First-principles data

Formula & Space group & Functional & Atomic volume [Å3/atom] \\
\hline
Li6SbN & #67 & r²SCAN+rVV10 & 14 \\